H/Si<sub>0.5</sub>Ge<sub>0.5</sub>(100)-(2×1) at a coverage of 1 H per dimer atom, recoil ejection of SiH from the surface, kick 25° from the outward normal at a random open azimuth to the group SiH as a whole, which has 3 Si-Ge bonds to the surface and whose Si lies 1.47 Å below the highest atom, 1.22 nm² cell at 0 K, one trajectory after a recoil of 8.095 eV by r2SCAN molecular dynamics → vertical displacement of SiH at 8.74 fs 0.56 angstrom, vertical displacement of SiH at 16.92 fs 1.02 angstrom, vertical displacement of SiH at 29.1 fs 1.53 angstrom, vertical displacement of SiH at 45.59 fs 2.03 angstrom, vertical displacement of SiH at 68.07 fs 2.51 angstrom, vertical displacement of SiH at 100.56 fs 3.02 angstrom